| crystal | symmetry | system | method | remark | formation energy [eV/atom] |
|---|---|---|---|---|---|
| Y2RhAl8 | P4/mmm | - | optPBE-vdW | doubtful: it includes the strain energy of another functional's geometry | -0.6 |
| Ni2CuTe6 | C2/m | - | rVV10 | - | -0.1 |
| LaGaTeS | Pm | - | PBEsol | - | -1.2 |
| Sr2Pt2SiGe5 | Amm2 | - | vdW-DF-C09 | doubtful: it includes the strain energy of another functional's geometry | -0.7 |
| MgMnSi | P4/nmm | - | LDA | doubtful: it includes the strain energy of another functional's geometry | -0.2 |
| In6Ga2TeSe7 | Cm | isolated sheet, 1 layer | r2SCAN+D3(BJ) | - | -0.6 |
| WIr8 | I4/mmm | - | r2SCAN+SOC | doubtful: it includes the strain energy of another functional's geometry | -0.2 |
| CaRu4Sn6 | I-42m | - | rMS-RPBEl | doubtful: it includes the strain energy of another functional's geometry | -0.3 |
| HfPtS4 | C2/m | isolated sheet, 1 layer | r2SCAN+D3(BJ) | - | -1.1 |
| Rb2TeSeS4 | P1 | - | WC | doubtful: it includes the strain energy of another functional's geometry | -0.5 |
| AuInSn | P42/mmc | - | HSE06 | - | -0.2 |
| GaAl4N5 | I4/m | - | HSE06 | - | -1.1 |
| Fe5Sb4 | I4/m | - | SevenNet-l3i5 (machine-learned potential) | doubtful: it relaxed to a cell whose proportions differ from the given one's by over 8% | 0.0 |
| NbMo2SSe5 | Cm | isolated sheet, 1 layer | HSE06+D3(BJ) | doubtful: it includes the strain energy of another functional's geometry | -0.7 |
| Zn8Se3Te5 | Cm | - | r2SCAN | - | -0.6 |
| Sc2SbTe | R-3m | - | r2SCAN | - | -1.3 |